Computed values

1. orthorhombic ordered Bi2Se1.5S1.5 (Pmc2_1): r²SCAN+rVV10 density 7.29 g/cm3, formation energy ΔE_cp relative to the most competing phases 11 meV atom⁻¹, cohesive energy (E_coh) 3.17 eV/atom
2. triclinic IrIn7Se20 (P1): r²SCAN+rVV10 density 5.50 g/cm3, formation energy ΔE_cp relative to the most competing phases 102 meV atom⁻¹, cohesive energy (E_coh) 3.23 eV/atom